Simulation summary

Within HSE06 ΔSCF, an O atom (bonded to 2 Si at 1.63 to 1.64 Å with an angle of 126°; 2.7 Å from the defect's centre; 1.1 Å into the amorphous SiO2 from the interface) at an O vacancy with added N (charge -1; 1.7 Å into the amorphous SiO2 from the interface) in a stack of amorphous SiO2 on amorphous InGaZnO4 (model 2) (remark: atoms' shifts narrowly missed their lab check; one small model of the interface) is found to have an O 1s CLS vs. the same atom with the defect absent of -0.58 eV.
Ni hopping between interstitial positions in tantalum diboride (TaB<sub>2</sub>) (space group P6/mmm, hexagonal) was studied in HSE06 on r2SCAN geometries (remark: not checked against measurements; a lower path may be missing; a hybrid on so coarse a k-mesh is unreliable in a metal), where its activation energy for migration within the (001) plane equals 3.23 eV.
Within HSE06, B on C's site next to a vacancy of Si in 4H-SiC (space group P63mc) (on the hexagonal site of C and the quasi-cubic site of Si, net spin 1 μB at charge -2 and 0 μB at charge -3) (remark: the same atoms are lower as another defect) is found to have a ΔQ (-2/-3) of 0.70 amu^½ Å and a maximum ionic displacement between the -2 and -3 charge states of 0.07 angstrom.
Within RPBE on rescaled r2SCAN geometries, one additional F atom incorporated in an amorphous Ti<sub>47</sub>N<sub>33</sub>O<sub>20</sub> matrix (single-cell value, strongest binding site, Ti neighbor distances 2.05/2.23/2.25 Å, w/o ZPE) (remark: not checked against measurements; a cell of the glass isn't fully settled; a most stable site has a host atom moved to another place, and a lower one may have been missed; a learned potential made the glass) is found to have a dissolution energy per atom from gaseous F<sub>2</sub> at the most stable site of -4.55 eV.
Within binary-encounter-Bethe (BEB) theory on G0W0 levels//ωB97X-D3(BJ), gaseous CF3CH2CH3 (name: 1,1,1-trifluoropropane) (remark: not checked against measurements) is found to have a total ionization cross section at an incident electron energy of 15 eV of 0.222 Å², a total ionization cross section at an incident electron energy of 20 eV of 1.81 Å², a total ionization cross section at an incident electron energy of 30 eV of 5.12 Å², a total ionization cross section at an incident electron energy of 50 eV of 8.57 Å², a total ionization cross section at an incident electron energy of 70 eV of 9.85 Å² and a total ionization cross section at an incident electron energy of 100 eV of 10.3 Å².
An In atom (bonded to 5 O at 2.03 to 2.27 Å) in amorphous In-Ga-Zn oxide (In:Ga:Zn = 10:1:1) (defect-free, quenched sample 7) was studied in HSE06 on r2SCAN geometries (remark: such values missed their lab check, which had only other elements; a learned potential made the glass), where its ¹¹⁵In quadrupolar coupling constant C_Q equals 127 MHz.
Within r2SCAN + harmonic transition-state theory, a vacant O site near the boundary between HfO<sub>2</sub>/SiO<sub>2</sub> and a Si<sub>0.75</sub>Ge<sub>0.25</sub>(001) layer constrained to the in-plane Si lattice constant (1.2 Å into the amorphous SiO2 from interface 1, the upper (001) face of Si0.75Ge0.25 against SiO2, total charge 0, reaction: Si-Si + HF → Si-F + H-Si) (remark: one path at one site in one model; may include a change elsewhere in the stack; only H's modes are counted, with one too many at the saddle; no tunnelling; not checked against measurements) is found to have a forward H/D kinetic isotope effect at 125 °C of 2.7, a forward H/D kinetic isotope effect at 400 °C of 1.7, a k<sub>r</sub>,H/k<sub>r</sub>,D at 125 °C of 1.5 and a k<sub>r</sub>,H/k<sub>r</sub>,D at 400 °C of 1.2.
Li substituting for Al in intermetallic Mo<sub>3</sub>Al (space group Pm-3n, cubic) was studied in PBEsol on r2SCAN geometries (remark: not checked against measurements), where its heat of solution of lithium (references: bulk Li and bulk Al) equals 2.03 eV.
Within harmonic transition-state theory on rev-vdW-DF2, the reaction Si2Cl6* → 2 SiCl3* on Si-terminated CoSi2(111) precovered with 3.4 acac per nm² (1.49 nm² cell, acac: acetylacetonate) (remark: this method missed its lab check on clean surfaces' barriers; the layer has a lower arrangement that the search missed; counts from the reactant's rearranged layer; the top may be too high, as its layer is in a higher form than the reactant's; the barrier may be too low, as DFT didn't follow the whole path; may be too fast, as any rise to the separated fragments isn't counted) is found to have a common logarithm of the reaction probability per surface collision from the gas phase at 300 °C, layer blocking not included of -11.7.
monoclinic Hf<sub>0.5</sub>Zr<sub>0.5</sub>O<sub>2</sub> (P21/c) alloyed with Al and V at 9.38% and 9.38% of the metal sites, respectively (zero stress, one Hf<sub>13</sub>Zr<sub>13</sub>Al<sub>3</sub>V<sub>3</sub>O<sub>64</sub> special quasirandom structure (SQS)) was studied in r2SCAN, where its ⟨ε^S⟩, static relative permittivity equals 20.8, its smallest eigenvalue of the static ε<sub>r</sub> tensor at zero strain change equals 16.3, its intermediate principal low-frequency dielectric constant at constant strain, ionic plus electronic equals 22.0 and its largest eigenvalue of the static dielectric tensor at fixed strain equals 24.1.
Si-doped InN (P63mc, 2.78% of In sites substituted, 8.9×10²⁰ cm⁻³) (non-SOC calculation, ordered array of neutral impurities, host at its undoped r2SCAN lattice constants) was studied in HSE06 on r2SCAN geometries (remark: not checked against measurements), where its E<sub>F</sub> − E<sub>C</sub> (rigid-band approximation, undoped host at the same electron concentration) equals 1.563 eV and its rigid-band density of states at the Fermi level of the undoped host at the same electron concentration equals 1.5e+21 per eV per cm³.
the aqueous cleavage of the Sc-O bond of Sc(OH)2(H2O)-OSi(OH)3 (a cluster model of a silicate of Sc) by HF (3 further explicit waters, etchant at 1 mol/L, a path on which the metal first binds the new group) was studied in ωB97M-V/C-PCM//B3LYP-D4 (remark: this method missed its lab check; the change with temperature is unreliable; the metal has fewer neighbors than in many solids, so may react far more easily than its film; the metal may hold too few waters; ωB97M-V's barriers on metals are below measured ones; forms with a further bridge, which can be much lower, were left out), where its log10 of the Eyring rate constant per bond (s⁻¹) at 80 °C and 1 M etchant equals 4.5.
Within r2SCAN ΔSCF on HSE06 geometries, a Si atom (bonded to 4 O at 1.59 to 1.72 Å; 3.8 Å from the defect's centre; 1.7 Å into the amorphous SiO2 from the interface) at an O vacancy with added H (charge +3; 0.9 Å into the amorphous HfO2 from the interface) in a stack of a-HfO<sub>2</sub>/a-SiO<sub>2</sub> stack (remark: atoms' shifts narrowly missed their lab check; one small model of the interface; includes a wider rearrangement of the stack; atoms move off their sites; the passivant doesn't stay bonded at the defect; the frozen core made Si's shifts 12% too large in test molecules) is found to have a Si 2p CLS vs. the same atom with the defect absent of 1.72 eV.
The reaction La-O + HCl → La-Cl + H-O of one molecule with one La-O bond in amorphous La2O3 (at one 2.46 Å bond picked as typical, with the attacked La bonded to 7 O, and the leaving O to 4 La at angles of 104°, 106° and 135° to the bond, in the product) was studied in r2SCAN+rVV10 (remark: a learned potential made the glass; other bonds change too; the molecule falls apart with no barrier; the attacked bond doesn't fully break), where its distance between the attacked La and the leaving O equals 2.58 angstrom, its La···Cl separation of the attacked centre and the guest molecule's Cl equals 3.29 angstrom, its internuclear distance r from the transferred H to the Cl of the attacking molecule equals 2.56 angstrom and its d(O_leaving–H_transferred) equals 0.97 angstrom.
Within harmonic transition-state theory on rev-vdW-DF2, the surface reaction CHCCHO(ads) + O(ads) → CHCCO(ads) + OH(ads) on Rh(100) (remark: this method missed its lab check on barriers) is found to have a log10 of the site-normalized forward rate constant in s⁻¹ at unit coverages, 200 °C of 2.1, a log10 of the site-normalized forward rate constant in s⁻¹ at unit coverages, 300 °C of 4.1, a log10 of the site-normalized forward rate constant in s⁻¹ at unit coverages, 400 °C of 5.6 and a log10 of the reverse rate constant in s⁻¹ at 300 °C, per site at unit coverages of 3.0.
The band of the antisymmetric C-H stretch of CH3 bonded to C (4 modes per cell) at the reacting site after the step ZnEt2 → ZnEt* + Et* on bare Ir(111) surface (slab model with a cell area of 1.0 nm²) was studied in r2SCAN+rVV10 (remark: the product may have lower forms), where its mean internuclear distance r of the bonds taking part in the stretch equals 1.097 angstrom.
Within PBE0-D3(BJ)//ωB97X-D3(BJ), the gas-phase protolysis SiCl(CH3)3 + CH3C(O)OH → Si(CH3)3(OC(CH3)(O)) + HCl is found to have a ΔH of reaction at 298 K of 12.8 kJ mol⁻¹.
Within r2SCAN+rVV10, the reaction Al-N-H* + AlMe3 → Al-N-AlMe2* + CH4 (next cycle's ligand exchange; following N-H* + AlMe3 → N-AlMe2* + CH4 and then N-AlMe2* + NH3 → N-AlMe(NH2)* + CH4 and then N-AlMe(NH2)* + NH3 → N-Al(NH2)2* + CH4; the grafted Al is bonded to one N and two NH2 of the surface) on β-Si<sub>3</sub>N<sub>4</sub>(0001) surface with 6.0 NH<sub>2</sub>/nm² and 6.0 NH/nm² (computational cell spanning 1.50 nm^2) (remark: other bonds change too) is found to have a ΔZPE (adsorbed reactants → transition state) of -0.04 eV, a zero-point energy of the transition state relative to that of the isolated reactants of 0.02 eV and a zero-point energy correction to the reaction energy (separated reactants to separated products) of 0.10 eV.
Au substituting for Ge in rutile germanium oxide (M<sub>tot</sub> = 1 μ_B at q = 0, M<sub>tot</sub> = 2 μ_B at q = -1) was studied in HISS (remark: this method missed its lab check), where its (0/-1) level relative to the valence band maximum equals 3.14 eV and its (0/-1) level's depth below the conduction band minimum equals 1.90 eV.
SiHF<sub>3</sub> on the Si-terminated ZrSi<sub>2</sub>(021) surface (axes c < a < b) was studied in detailed balance with unit sticking on r2SCAN+rVV10//rev-vdW-DF2 (remark: the same calculation in rev-vdW-DF2 missed its lab check on binding energies), where its base-10 logarithm of the desorption rate constant in s⁻¹ at 200 °C equals 13.0, its base-10 logarithm of the desorption rate constant in s⁻¹ at 300 °C equals 13.2 and its base-10 logarithm of the desorption rate constant in s⁻¹ at 400 °C equals 13.4.
Within r2SCAN+rVV10, a reconstruction of the clean β-phase Ga<sub>2</sub>O<sub>3</sub> (010) face, decorated with 20.4 hydrogen adatoms per nm² (in-plane supercell area: 1.37 nm2) (remark: a rebuilt layer, which a real surface needn't reach; from a provisional projection) is found to have a mean pre-modification ICOHP of the unbroken back bonds to O for a lifted surface Ga atom that binds 3 added H of -3.98 eV and a bond-averaged ICOHP after modification between a lifted surface Ga bound to 3 added H and the O neighbours to which it is still back-bonded of -4.06 eV.
Within r2SCAN, As at the coincidence-site interface joining Mo(001) to TiN(001) (Γ = 1/0.79 atoms/nm², 8:9 interface supercell, twisted by 45°, TiN lattice strained -0.7% and -0.7%) (remark: not checked against measurements; an idealized interface, with no sites tried inside the TiN) is found to have an impurity segregation energy from substitutional solution in bulk molybdenum, energetically most favourable site (negative if bound) of -2.22 eV.
Within LDA, a perovskite-type BaTiO<sub>3</sub>/BaZrO<sub>3</sub> superlattice with (111) interfaces (3 and 1 cation planes in turn, stress-free, space group Cm, pseudocubic axes a ≤ b ≤ c) (remark: the same calculation in r2SCAN+rVV10 missed its lab check; functionals give different space groups; the cell is polar, so this may be a frozen ferroelectric's response) is found to have a soft-mode frequency ω<sub>s</sub> in the a direction of 64 cm^-1, a soft-mode frequency (E ∥ b) of 64 cm^-1, an ω<sub>soft</sub> (E ∥ c) of 139 cm^-1, a soft-mode fraction of the ionic dielectric constant along a of 0.70, a soft-mode dielectric strength normalised to the sum over all polar phonons (E ∥ b) of 0.70 and a relative weight of the soft mode in the phonon part of the permittivity (E ∥ c) of 0.68.
Pt substituting for Mg in magnesia (MgO) (charge 0, spin 1, about Oh symmetry, nucleus: Pt with 6 O at 2.23 Å, part of the defect and with the most spin) was studied in r2SCAN on HSE06 geometries, where its net unpaired spin inside the atomic Voronoi polyhedron equals 1.313 electrons.
Within HSE06, a substitutional Te impurity next to a substitutional Al impurity in elemental silicon (Si) (most stable geometry for each charge state) is found to have a relaxation volume (charge state +1, electron reservoir at the VBM) of 17.4 Å^3, an Ω<sub>rel</sub> for q = +1 with E<sub>F</sub> at the conduction-band minimum of 14.6 Å^3, a dE_f/dε_∥ ((001) biaxial strain, tension positive, charge state +1, E<sub>F</sub> = E<sub>VBM</sub>) of -134 meV/%, a strain derivative of the defect formation energy for uniaxial stress along [110] (tensile strain positive), charge state +1, E<sub>F</sub> at the VBM, minimum over defect orientations of -68 meV/% and a strain coefficient of the formation energy (tension positive) for uniaxial loading along [110] with free lateral relaxation, most positive over orientations, charge +1, Fermi level at E<sub>V</sub> of -57 meV/%.
Within HSE06 on r2SCAN geometries, an O atom (bonded to 3 In and 1 Ga; 3.84 Å from the defect) at interstitial H (charge +1; as a hydroxyl; nearest metals Ga at 2.4 Å, Zn at 2.5 Å, Ga at 3.2 Å, Ga at 3.3 Å and In at 3.4 Å) in amorphous InGaZnO4 (cooled at 270 K/ps) (remark: such values missed their lab check; a learned potential made the glass) is found to have a ¹⁷O quadrupolar coupling constant C_Q of -2.24 MHz.
Within rev-vdW-DF2, CH3 adsorbed on Mo(110) precovered with 1.1 PhMe per nm² (periodic surface cell of 1.75 square nanometres) (remark: this method missed its lab check on clean surfaces) is found to have an E<sub>ads</sub> (negative if bound) of -2.66 eV.
the gas-phase dissociative ionization e⁻ + Mg(EtCp)(NH2) → Mg(NH2)⁺ + EtCp + 2 e⁻ was studied in r2SCAN-D4//ωB97X-D3(BJ) (remark: not checked against measurements), where its thermochemical threshold at 0 K equals 10.49 eV.
Within PBEsol on r2SCAN geometries, Y diffusing by the vacancy mechanism in nickel monoaluminide (NiAl) (space group Pm-3m, cubic) (on the Al sublattice, in a pair with one Al vacancy) (remark: not checked against measurements; activation energies built on it missed their lab check) is found to have a migration barrier in all three dimensions of 2.41 eV and a highest saddle-point energy for solute jumps, relative to the most stable solute–vacancy pair of 2.41 eV.
An O atom (bonded to 1 In and 3 Zn; 2.96 Å from the defect) at interstitial H (charge -1; as H on metal; nearest metals Zn at 1.6 Å, Zn at 1.9 Å, In at 2.2 Å, Zn at 3.0 Å and Zn at 3.1 Å) in amorphous In-Zn oxide (In:Zn = 1:3) was studied in r2SCAN (remark: not checked against measurements; a learned potential made the glass; usually not the lowest form at this charge; without the cell's charged background, about 0.2 eV higher per unit of positive charge; with the core hole its sign may differ), where its initial-state O 1s core-level binding energy shift relative to the O average in the defect-free film equals -0.60 eV and its change in the atom's initial-state O 1s binding energy on introducing the defect equals -0.01 eV.
F diffusion along the fcc Al Σ3[1-10](111) STGB was studied in r2SCAN (remark: this method missed its lab check), where its E<sub>m</sub> of the F–vacancy complex on Al sites, ∥ [1-10] equals 0.99 eV, its E<sub>m</sub> of the F–vacancy complex on Al sites, ∥ [11-2] equals 0.99 eV, its barrier to interstitial diffusion of F along [1-10] equals 0.51 eV and its barrier to interstitial diffusion of F along [11-2] equals 0.51 eV.
A H interstitial next to Ca substituting for Zr in m-zirconium oxide (charge 0, spin 1/2, about C1 symmetry, nucleus: H with 1 O at 0.98 Å, 1 Ca at 2.21 Å and 1 Zr at 2.45 Å, part of the defect, 3.01 Å from the atom with the most spin) was studied in HSE06 (remark: this charge is never the stable one), where its weakest principal component of the ¹H hyperfine interaction equals -1.82 MHz, its middle principal ¹H HFC value by magnitude equals -3.49 MHz and its strongest principal component of the ¹H hyperfine interaction equals 3.85 MHz.